DFT results

Calculations on La₅Ge₂Si in I4/mcm with DFT (r2SCAN) yield a bulk modulus B0 of 52 GPa.
Calculations on Sc₅CrRu₆ in Immm with DFT (r2SCAN) yield a bulk modulus B0 of 159 GPa.
Calculations on RhCu₃Al₆ in P3m1 with DFT (r2SCAN) yield a bulk modulus B0 of 127 GPa.
With DFT (r2SCAN), we obtain for CaAg2Sn in Fm-3m a bulk modulus B0 of 64 GPa.